Computed values

When a C atom (in a molecule with no bond to the surface; bonded to H, 2 C and Ru; one of 8 alike) of intact adsorbed Ru(EtCp)2 on NiAl(110) (clean surface) (coverage 1.08 × 10¹⁴ cm⁻²) is calculated with PBEsol ΔSCF on r²SCAN+rVV10 geometries (remark: its lab check passed, but had no case like this; the hole is probably overscreened in this small cell), the core-level C 1s binding energy (from the Fermi level, calibrated to one measured line) is 284.32 eV.
When a C atom (bonded to 3 H and C) of intact adsorbed EtCOOH on pristine tungsten (110) substrate (coverage 0.88 × 10¹⁴ cm⁻²) is calculated with RPBE ΔSCF on r²SCAN+rVV10 geometries (remark: its lab check passed, but had no case like this), the core-level C 1s binding energy (from the Fermi level, calibrated to one measured line) is 284.62 eV.